We ran r2SCAN meta-GGA on tetragonal SrIr2Si2 [No. 139] and found that its shear modulus is 92 GPa and its elastic modulus (E) is 218 GPa.
We ran r2SCAN+rVV10, from the optical spectrum on orthorhombic HfMoTc [No. 63] and found that its intraband plasma frequency is 5.71 eV.
We ran r2SCAN+rVV10 on Ba3Te2O9 [P63/mmc] and found that its shear modulus is 40 GPa and its elastic modulus (E) is 102 GPa.
When hexagonal Ni2HfSb [No. 194] is calculated with r2SCAN meta-GGA, the cell volume per atom is 16 Å³ per atom.